First-principles data

We ran r2SCAN meta-GGA on MgCu2CdSb2 [P-4m2] and found that its phonon-limited resistivity at 300 K along the best direction in r2SCAN is 19.67 μΩ cm, its ratio of the highest to the lowest resistivity by direction in r2SCAN is 1.08, its phonon-limited resistivity at 77 K by Ziman's formula in r2SCAN is 3.85 μΩ cm, its rise of the phonon-limited resistivity with temperature at 300 K in r2SCAN is 0.351 % per K, its Drude lifetime of the electrons at 300 K in r2SCAN is 20.2 fs and its plasma energy in r2SCAN is 3.42 eV.
We ran r2SCAN meta-GGA on Al$_4$GaW [P6$_3$22] and found that its phonon-limited resistivity at 300 K along the best direction in r2SCAN is 7.69 μΩ cm, its ratio of the highest to the lowest resistivity by direction in r2SCAN is 2.16, its phonon-limited resistivity at 77 K by Ziman's formula in r2SCAN is 0.99 μΩ cm, its rise of the phonon-limited resistivity with temperature at 300 K in r2SCAN is 0.402 % per K, its Drude lifetime of the electrons at 300 K in r2SCAN is 32.6 fs and its plasma energy in r2SCAN is 4.00 eV.
We ran r2SCAN meta-GGA on Ni$_2$ThSi$_2$ [I4/mmm] and found that its phonon-limited resistivity at 300 K along the best direction in r2SCAN is 11.81 μΩ cm, its ratio of the highest to the lowest resistivity by direction in r2SCAN is 2.02, its phonon-limited resistivity at 77 K by Ziman's formula in r2SCAN is 2.79 μΩ cm, its rise of the phonon-limited resistivity with temperature at 300 K in r2SCAN is 0.369 % per K, its Drude lifetime of the electrons at 300 K in r2SCAN is 12.1 fs and its plasma energy in r2SCAN is 4.76 eV.
When TiCuAl2 [P4/mmm] is calculated with r2SCAN meta-GGA, the phonon-limited resistivity at 300 K along the best direction in r2SCAN is 8.47 μΩ cm, the ratio of the highest to the lowest resistivity by direction in r2SCAN is 1.51, the phonon-limited resistivity at 77 K by Ziman's formula in r2SCAN is 1.15 μΩ cm, the rise of the phonon-limited resistivity with temperature at 300 K in r2SCAN is 0.394 % per K, the Drude lifetime of the electrons at 300 K in r2SCAN is 20.5 fs and the plasma energy in r2SCAN is 4.68 eV.
When GaZn$_3$Rb$_2$P$_4$ [C222] is calculated with r2SCAN meta-GGA, the phonon-limited resistivity at 300 K along the best direction in r2SCAN is 34.28 μΩ cm.
When ScHoB$_4$ [P6/mmm] is calculated with r2SCAN meta-GGA, the phonon-limited resistivity at 300 K along the best direction in r2SCAN is 11.44 μΩ cm.
When BePt$_2$Li [Fm-3m] is calculated with r2SCAN meta-GGA, the phonon-limited resistivity at 300 K along the best direction in r2SCAN is 2.69 μΩ cm, the ratio of the highest to the lowest resistivity by direction in r2SCAN is 1, the phonon-limited resistivity at 77 K by Ziman's formula in r2SCAN is 0.39 μΩ cm, the rise of the phonon-limited resistivity with temperature at 300 K in r2SCAN is 0.40 % per K, the Drude lifetime of the electrons at 300 K in r2SCAN is 30.0 fs and the plasma energy in r2SCAN is 7.79 eV.
We ran r2SCAN meta-GGA on SnBa [Cmcm] and found that its phonon-limited resistivity at 300 K along the best direction in r2SCAN is 38.81 μΩ cm, its ratio of the highest to the lowest resistivity by direction in r2SCAN is 7.85, its phonon-limited resistivity at 77 K by Ziman's formula in r2SCAN is 14.46 μΩ cm, its rise of the phonon-limited resistivity with temperature at 300 K in r2SCAN is 0.34 % per K, its Drude lifetime of the electrons at 300 K in r2SCAN is 26.8 fs and its plasma energy in r2SCAN is 1.64 eV.
We ran r2SCAN meta-GGA on Sn$_3$NiBa [I4mm] and found that its phonon-limited resistivity at 300 K along the best direction in r2SCAN is 18.49 μΩ cm, its ratio of the highest to the lowest resistivity by direction in r2SCAN is 1.44, its phonon-limited resistivity at 77 K by Ziman's formula in r2SCAN is 4.00 μΩ cm, its rise of the phonon-limited resistivity with temperature at 300 K in r2SCAN is 0.348 % per K, its Drude lifetime of the electrons at 300 K in r2SCAN is 13.5 fs and its plasma energy in r2SCAN is 4.19 eV.
We ran r2SCAN meta-GGA on cubic Laves phase Al$_2$La [Fd-3m] and found that its phonon-limited resistivity at 300 K along the best direction in r2SCAN is 49.84 μΩ cm, its ratio of the highest to the lowest resistivity by direction in r2SCAN is 1, its phonon-limited resistivity at 77 K by Ziman's formula is 7.98 μΩ cm, its rise of the phonon-limited resistivity with temperature at 300 K in r2SCAN is 0.36 % per K, its Drude lifetime of the electrons at 300 K in r2SCAN is 6.9 fs and its plasma energy in r2SCAN is 3.77 eV.
When CuPd$_2$Li [P4/mmm] is calculated with r2SCAN meta-GGA, the phonon-limited resistivity at 300 K along the best direction in r2SCAN is 3.53 μΩ cm, the ratio of the highest to the lowest resistivity by direction in r2SCAN is 1.14, the phonon-limited resistivity at 77 K by Ziman's formula in r2SCAN is 0.68 μΩ cm, the rise of the phonon-limited resistivity with temperature at 300 K in r2SCAN is 0.359 % per K, the Drude lifetime of the electrons at 300 K in r2SCAN is 42.3 fs and the plasma energy in r2SCAN is 5.49 eV.
We ran r2SCAN meta-GGA on Al$_2$Ca$_3$Ge$_2$ [Immm] and found that its phonon-limited resistivity at 300 K along the best direction in r2SCAN is 31.76 μΩ cm.
When Mg$_3$Li$_2$As$_3$ [I-4m2] is calculated with r2SCAN meta-GGA, the phonon-limited resistivity at 300 K along the best direction in r2SCAN is 79.36 μΩ cm, the ratio of the highest to the lowest resistivity by direction in r2SCAN is 1.9, the phonon-limited resistivity at 77 K by Ziman's formula in r2SCAN is 17.33 μΩ cm, the rise of the phonon-limited resistivity with temperature at 300 K is 0.36 % per K, the Drude lifetime of the electrons at 300 K in r2SCAN is 8.8 fs and the plasma energy in r2SCAN is 2.43 eV.
We ran r2SCAN meta-GGA on V3IrB4 [P-6m2] and found that its phonon-limited resistivity at 300 K along the best direction in r2SCAN is 25.36 μΩ cm, its ratio of the highest to the lowest resistivity by direction in r2SCAN is 1.6, its phonon-limited resistivity at 77 K by Ziman's formula in r2SCAN is 3.39 μΩ cm, its rise of the phonon-limited resistivity with temperature at 300 K is 0.41 % per K, its Drude lifetime of the electrons at 300 K in r2SCAN is 13.7 fs and its plasma energy in r2SCAN is 3.51 eV.
We ran r2SCAN meta-GGA on CsNa2 [Imma] and found that its phonon-limited resistivity at 300 K along the best direction in r2SCAN is 35.37 μΩ cm, its ratio of the highest to the lowest resistivity by direction in r2SCAN is 1.22, its phonon-limited resistivity at 77 K by Ziman's formula in r2SCAN is 8.83 μΩ cm, its rise of the phonon-limited resistivity with temperature at 300 K in r2SCAN is 0.339 % per K, its Drude lifetime of the electrons at 300 K in r2SCAN is 17.6 fs and its plasma energy in r2SCAN is 2.69 eV.
We ran r2SCAN meta-GGA on BeScC [P-6m2] and found that its phonon-limited resistivity at 300 K along the best direction in r2SCAN is 13.28 μΩ cm.
When LiAl3 [P63/mmc] is calculated with r2SCAN meta-GGA, the phonon-limited resistivity at 300 K along the best direction in r2SCAN is 6.07 μΩ cm, the ratio of the highest to the lowest resistivity by direction in r2SCAN is 1.34, the phonon-limited resistivity at 77 K by Ziman's formula in r2SCAN is 0.71 μΩ cm, the rise of the phonon-limited resistivity with temperature at 300 K in r2SCAN is 0.396 % per K, the Drude lifetime of the electrons at 300 K in r2SCAN is 10.5 fs and the plasma energy in r2SCAN is 8.00 eV.
We ran r2SCAN meta-GGA on Ni$_2$ZrSi$_2$ [I4/mmm] and found that its phonon-limited resistivity at 300 K along the best direction in r2SCAN is 8.62 μΩ cm, its ratio of the highest to the lowest resistivity by direction in r2SCAN is 1.85, its phonon-limited resistivity at 77 K by Ziman's formula in r2SCAN is 1.59 μΩ cm, its rise of the phonon-limited resistivity with temperature at 300 K in r2SCAN is 0.382 % per K, its Drude lifetime of the electrons at 300 K in r2SCAN is 13.8 fs and its plasma energy in r2SCAN is 5.35 eV.
We ran r2SCAN meta-GGA on OsNiLuSi$_2$ [I-4m2] and found that its phonon-limited resistivity at 300 K along the best direction in r2SCAN is 12.61 μΩ cm.
We ran r2SCAN meta-GGA on ThLaP$_2$ [R-3m] and found that its phonon-limited resistivity at 300 K along the best direction in r2SCAN is 15.83 μΩ cm, its ratio of the highest to the lowest resistivity by direction in r2SCAN is 1.09, its phonon-limited resistivity at 77 K by Ziman's formula in r2SCAN is 2.37 μΩ cm, its rise of the phonon-limited resistivity with temperature at 300 K in r2SCAN is 0.37 % per K, its Drude lifetime of the electrons at 300 K in r2SCAN is 15.3 fs and its plasma energy in r2SCAN is 4.37 eV.
When HfSc$_2$N [P6$_3$/mmc] is calculated with r2SCAN meta-GGA, the phonon-limited resistivity at 300 K along the best direction in r2SCAN is 124.04 μΩ cm, the ratio of the highest to the lowest resistivity by direction in r2SCAN is 1.21, the phonon-limited resistivity at 77 K by Ziman's formula in r2SCAN is 20.25 μΩ cm, the rise of the phonon-limited resistivity with temperature at 300 K in r2SCAN is 0.38 % per K, the Drude lifetime of the electrons at 300 K in r2SCAN is 8.4 fs and the plasma energy in r2SCAN is 2.10 eV.
We ran r2SCAN meta-GGA on InCdMg$_2$ [P4/mmm] and found that its phonon-limited resistivity at 300 K along the best direction in r2SCAN is 5.65 μΩ cm, its ratio of the highest to the lowest resistivity by direction in r2SCAN is 1.02, its phonon-limited resistivity at 77 K by Ziman's formula in r2SCAN is 1.13 μΩ cm, its rise of the phonon-limited resistivity with temperature at 300 K in r2SCAN is 0.349 % per K, its Drude lifetime of the electrons at 300 K in r2SCAN is 11.0 fs and its plasma energy in r2SCAN is 8.80 eV.
When Zr2Be2SiB [Pmmn] is calculated with r2SCAN meta-GGA, the phonon-limited resistivity at 300 K along the best direction in r2SCAN is 11.81 μΩ cm, the ratio of the highest to the lowest resistivity by direction in r2SCAN is 1.29, the phonon-limited resistivity at 77 K by Ziman's formula in r2SCAN is 1.10 μΩ cm, the rise of the phonon-limited resistivity with temperature at 300 K is 0.444 % per K, the Drude lifetime of the electrons at 300 K in r2SCAN is 16.9 fs and the plasma energy in r2SCAN is 4.60 eV.
We ran r2SCAN meta-GGA on AlZn$_2$Zr [P4/mmm] and found that its phonon-limited resistivity at 300 K along the best direction in r2SCAN is 11.56 μΩ cm, its ratio of the highest to the lowest resistivity by direction in r2SCAN is 1.24, its phonon-limited resistivity at 77 K by Ziman's formula in r2SCAN is 1.77 μΩ cm, its rise of the phonon-limited resistivity with temperature at 300 K in r2SCAN is 0.37 % per K, its Drude lifetime of the electrons at 300 K in r2SCAN is 16.4 fs and its plasma energy in r2SCAN is 4.91 eV.